First-principles data

Rb2PtCl6(111) with a Li2S(111) overlayer by r2SCAN+rVV10 -> work of separation W_sep 0.36 J/m2, minimum atom–atom distance between film and substrate 2.60 Å, dipole potential step across the interface -0.14 eV
Cr3Ge/SiGe(110) Schottky junction by r2SCAN meta-GGA -> energy per unit interface area 1.54 J/m2